We ran HSE06 on the (110) surface of TiNbMnRu (F-43m) (8.6 Å film) (remark: doubtful: a missing or small moment may come from starting with too little spin, or none) and found that its electronic density of states near the Fermi level (within about 0.2 eV) is 0.367 states/eV per atom.
When the Ta_Y defect in Y-Pt-Sn compound YPtSn (P31m, No. 157) (1 in 9) is calculated with PBEsol, the electronic density of states near the Fermi level (within about 0.4 eV) is 0.341 states/eV per atom.
When the W_Ta (q = 0) defect (site 2 of 2) in Ta₂NbWS₈ (tantalum niobium tungsten sulfide) (Pmm2, No. 25) (24-atom cell) is calculated with MS-B86bl, the electronic density of states near the Fermi level (within about 0.4 eV) is 0.487 states/eV per atom.
We ran WC on a neutral Zn vacancy in ZnWF6 (R-3) (32-atom cell, from the pure elements) and found that its formation energy is -1.23 eV.